Simulation summary

When an O atom (of a hydroxyl; neighbours Ga at 1.86 Å (which has 4 O), Ga at 1.87 Å (4 O); H at 1.046 Å; 1.05 Å from the defect) at interstitial H (charge -1; as a hydroxyl; nearest metals Ga at 2.4 Å, Ga at 2.4 Å, In at 2.6 Å, In at 2.6 Å and Ga at 3.0 Å) in amorphous phase of In-Ga-Zn-O with 1:3:2 cation stoichiometry is calculated with LAK ΔSCF on r²SCAN geometries (remark: a learned potential made the glass; it may ionize in a larger cell; metals trap two of the electrons, and in HSE06 such forms are almost never as stable as charge +1; without the cell's charged background, about 0.2 eV higher per unit of positive charge), the core-level O 1s binding-energy shift (relative to its element's mean in the defect-free film) is 1.39 eV.